Simulation summary

rhombohedral Zr3C2 [R-3c]; LDA; near-Fermi-level density of states (DOS, window half-width ≈ 0.4 eV): 0.615 states/eV per atom
cubic CsRbSnCl6 [F-43m], neutral vacancy on the Rb sublattice (V(Rb)), 36-atom simulation cell, with respect to the elemental phases; PET-OMat-S (machine-learned potential); ΔEf: 4.65 eV
fluorite-type PtAl2 [Fm-3m], neutral Al vacancy, 24-atom cell; GGA-PBEsol; near-Fermi-level density of states (DOS, window half-width ≈ 0.4 eV): 0.417 states/eV per atom
B20 RuGe, (001) surface plane, 9.6 Å thin film; GGA-PBE; surface energy σ: 1.62 J/m^2
rhombohedral ordered Ga0.2Al0.8Sb [R3m]; GGA-PBE; lattice parameter a: 4.406 Å; cell parameter along the c axis: 53.91 Å; ρ: 4.323 g/cm^3; ⟨dNN⟩: 2.696 Å; shortest interatomic distance: 2.692 Å
hexagonal Mg4AsCl5 [P-62m]; PET-OMAD-S+D3(BJ) (machine-learned potential); bulk modulus: 39 GPa
Na2Bi2SeS3 [Imm2]; PBEsol+D3(BJ) (remark: doubtful: it includes the strain energy of another functional's geometry); formation energy: -0.84 eV/atom
orthorhombic Si2C [C222_1], (010) surface plane, 3.7 Å thin film; GGA-PBE; surface energy σ: 0.94 J/m^2
hexagonal Na2NBr [P-6m2], neutral vacancy on the Na sublattice (V(Na)) (next to 6 Br), 32-site supercell; GGA-PBEsol; average outward movement of the atoms coordinating the defect site: 0.036 Å; largest atomic shift in the host crystal: 0.185 Å
monoclinic WMoGe2Si2 [C2/m], (100) surface plane, 8.0 Å thin film; GGA-PBEsol; ⟨dNN⟩: 2.575 Å; film thickness t from the outermost nuclear positions: 6.775 Å; shortest interatomic distance: 2.512 Å
monoclinic HgZnSeSO8 [Pm]; PBE+D3(BJ) (remark: doubtful: it includes the strain energy of another functional's geometry); formation energy: -0.99 eV/atom
SnGe3Si2N8 [Pm], neutral N vacancy (site 4 of 8), 28-atom cell, from the pure elements; GGA-PBEsol; ΔEf: 3.86 eV
orthorhombic ordered PtGe0.5Si0.5 [Pmn2_1], (100) surface plane, 9.1 Å thin film; SevenNet-l3i5 (machine-learned potential); surface energy σ: 1.13 J/m^2
rhombohedral PbSc2SnO6 [R3]; GGA-PBEsol; formation energy: -2.49 eV/atom
rutile GeO2 [P42/mnm], (101) surface, 9.7 Å film; GGA-PBE; ionization potential (IP): 7.08 eV
trigonal YIn2Ga3N6 [P31m]; GGA-PBEsol; energy of mixing ΔE_mix (reference states: InGaN2 and YGaN2, both in space group P3m1): -2.737 meV atom⁻¹